{"formula": "Pd substituted at the Cu position in non-crystalline Cu₅₀Zr₅₀", "case": "mean over sites", "xc": "r2SCAN", "remark": "a learned potential made the glass", "atomic magnetic moment of Pd [μ_B]": 0, "d_min(Pd–X), X = any neighbouring atom [Å]": 2.57}